DFT results

Crystal	Space group	Theory	Density of electronic states g(E) within roughly 0.4 eV on either side of the Fermi level [states/eV per atom]
Zr7C3N4	C2/m	SOGGA	0.264